Computed values

Within HSE06, Sc₂Se₃ [#12] is found to have a calculated E_g (direct) of 2.16 eV, a calculated E_g^SOC of 1.24 eV and a calculated smallest direct gap including spin–orbit coupling (SOC) of 2.14 eV. Experiment gives Sc2Se3 (Fddd) a band gap of 2.13 eV.

MnHBr₄ [#2] was studied in r2SCAN+U+rVV10, where its calculated E_g (direct) equals 0.76 eV.

Within HSE06, BeCs₂F₄ [#62] is found to have a calculated E_g (direct) of 9.13 eV and a calculated E_g^SOC of 9.06 eV.

Within HSE06, HfLa₃Tl₃S₈ [#166] is found to have a calculated E_g (direct) of 1.93 eV, a calculated E_g^SOC of 1.90 eV and a calculated smallest direct gap including spin–orbit coupling (SOC) of 1.90 eV.

Within HSE06, LaSiF₇ [#14] is found to have a calculated E_g (direct) of 9.89 eV and a calculated E_g^SOC of 9.80 eV.

C₂₆H₃₆N₄O₆ [#2] was studied in HSE06, where its calculated E_g (direct) equals 4.81 eV and its calculated E_g^SOC equals 4.80 eV.

Within HSE06, ZnCaSrP₂ [#36] is found to have a calculated E_g (direct) of 1.61 eV and a calculated E_g^SOC of 0.99 eV.

FeLaO₃ [#74] was studied in r2SCAN+U, where its calculated E_g (direct) equals 2.70 eV.

Am₂LiFrO₄ [#63] was studied in HSE06, where its calculated E_g (direct) equals 1.71 eV.

Within HSE06, GaLaOSe₂ [#29] is found to have a calculated E_g (direct) of 2.61 eV, a calculated E_g^SOC of 2.46 eV and a calculated smallest direct gap including spin–orbit coupling (SOC) of 2.46 eV.

Within HSE06, Au₂Rb₃I [#139] is found to have a calculated E_g (direct) of 3.27 eV, a calculated E_g^SOC of 3.17 eV and a calculated smallest direct gap including spin–orbit coupling (SOC) of 3.22 eV.

Within HSE06, ZnMgCuF₆ [#102] is found to have a calculated E_g (direct) of 4.48 eV.